Computed values

DFT-r2SCAN gives Mo2CoNiPt3 (Cm) a crystallographic density Dx of 15.13 g/cm³, an energy relative to competing phases of 123 meV per atom, a cohesive energy of 5.53 eV atom⁻¹ and a DOS at EF of 0.63 per eV per atom.